First-principles data

compound	system	method	remark	In 1s BE shift (initial state only) vs. mean In BE of the defect-free film [eV]	initial-state In 1s core-level binding energy shift relative to the same atom in the defect-free structure [eV]
non-crystalline In-Zn oxide of metal composition In:Zn = 1:3	In atom (bonded to 5 O; 3.52 Å from the defect) at an O vacancy with one H 3.4 Å away (charge -1; as H on metal; the missing O was bonded to 4 Zn; the metals nearest to the vacant site are In at 1.8 Å, Zn at 1.9 Å, Zn at 1.9 Å, Zn at 2.7 Å and Zn at 3.1 Å)	r²SCAN	not checked against measurements; a learned potential made the glass; it may ionize in a larger cell; metals trap two of the electrons, and in HSE06 such forms are almost never as stable as charge +1; without the cell's charged background, about 0.2 eV higher per unit of positive charge; with the core hole its sign may differ	-0.20	-0.06
a-InGaZnO4 (low density, 5.53 g/cc)	In atom (bonded to 5 O; 3.90 Å from the defect) at interstitial H (charge -1; as H on metal; nearest metals Ga at 1.5 Å, Ga at 2.7 Å, Ga at 2.8 Å, Ga at 3.2 Å and Zn at 3.3 Å)	r²SCAN	not checked against measurements; a learned potential made the glass; usually not the lowest form at this charge; includes a lasting rearrangement of the glass; without the cell's charged background, about 0.2 eV higher per unit of positive charge; with the core hole its sign may differ	0.23	-0.56